DFT results

HSE06 predicts that AlCdSbTe [R3m, no. 160] has a formation energy per atom of -0.42 eV/atom.
r²SCAN predicts that the (130) surface plane of calcium cadmium arsenide Ca<sub>2</sub>CdAs<sub>2</sub> [Cmc2<sub>1</sub>, no. 36] has a surface energy per unit area of 0.71 J m-2.
r²SCAN predicts that the Sr-Rh-Zn compound SrRh<sub>4</sub>Zn<sub>8</sub> [I4/mmm, no. 139] has a G of 49 GPa and an elastic modulus (E) of 130 GPa.
r²SCAN gives AgMg2AlS4 [I-42m] a net spin moment of 0.00 μB/atom.
the Bethe-Salpeter equation (on r²SCAN's bands) predicts that orthorhombic ScLaO<sub>3</sub> (gap: HSE06) has a lowest singlet exciton binding energy from the Bethe–Salpeter equation of 0.511 eV, an energy separation from S<sub>1</sub> to the first bright excitonic state of 5 meV, an energy of the first non-dark singlet exciton relative to the lowest singlet of 5 meV, a total oscillator strength per unit volume of the lowest-energy bright exciton of 0.36 per nm³, a polarization-maximized oscillator strength of the lowest bright excitonic transition of 1.1 per nm³ and an exciton singlet–triplet splitting of 34.0 meV.
the study of doping limits (r²SCAN, against HSE06's band edges) predicts that CuBSeS [Cc] has an upper limit of the Fermi level under n-type doping, measured down from the CBM of 1.71 eV and a p-type doping limit above the VBM of -0.88 eV.
r²SCAN gives the Y-Pd-Zn compound YPdZn [P-62m, no. 189] a cell volume per atom of 19.5 Å³ per atom.
r²SCAN predicts that the calcium manganese oxide Ca<sub>5</sub>MnO<sub>6</sub> [C2/m, no. 12] has a ρ<sub>calc</sub> of 3.67 g/cm³, an energy above the lowest-energy combination of other phases of 26 meV per atom and a cohesive energy (E<sub>coh</sub>) of 5.53 eV/atom.
r²SCAN+rVV10 predicts that K<sub>3</sub>TeF<sub>7</sub> [P4/mbm, no. 127] has a net spin moment of 0.00 μB/atom.
RPBE gives the (0001) surface plane of AlTi<sub>2</sub>N MAX phase an adsorption energy of atomic hydrogen at the GGA-RPBE level of -1.26 eV.
HSE06 predicts that Lu<sub>3</sub>B<sub>5</sub>O<sub>12</sub> [Pmna, no. 53] has a calculated band gap of 7.19 eV.
r²SCAN+rVV10 predicts that the titanium cobalt nitride Ti<sub>4</sub>CoN<sub>2</sub> [Cmcm, no. 63] has a ρ<sub>calc</sub> of 5.69 g/cm³, an energy above the lowest-energy combination of other phases of 21 meV per atom, a cohesive energy (E<sub>coh</sub>) of 6.22 eV/atom and a DOS(E<sub>F</sub>) of 0.41 per eV per atom.